Computed values

Q: What does PBE+D3 give for Na3Ag2Cl5 (space group C2/m) (+1.5% uniaxial strain along [001], other dimensions held)?
A: The calculated smallest direct gap is 2.683 eV.